Within r2SCAN, tetragonal YMgPt₂ in P4/mmm is found to have a width of the photon-energy range with hyperbolic dispersion of 0.00 eV and an interband ε2 averaged over 800–2500 nm of 37.

Within r2SCAN, Co2NiZn in P4mm is found to have a width of the photon-energy range with hyperbolic dispersion of 0.00 eV and an interband ε2 averaged over 800–2500 nm of 68.

orthorhombic La₂Mg₃Cu₉ in C222 was studied in r2SCAN, where its width of the photon-energy range with hyperbolic dispersion equals 0.00 eV and its interband ε2 averaged over 800–2500 nm equals 47.

Within r2SCAN, HfCu4Be in R3m is found to have a width of the photon-energy range with hyperbolic dispersion of 0.00 eV and an interband ε2 averaged over 800–2500 nm of 43.